Crystal & Space group & Theory & Remark & Highest-frequency Γ mode without LO–TO splitting [cm⁻¹] \\
\hline
HgMn$_{3}$S$_{3}$Te & Pmm2, #25 & SevenNet-0 (machine-learned potential) & not the ground state; without LO-TO splitting & 278 \\
Sn$_{3}$PdSr$_{2}$ & Cm, #8 & HSE & without LO-TO splitting & 149 \\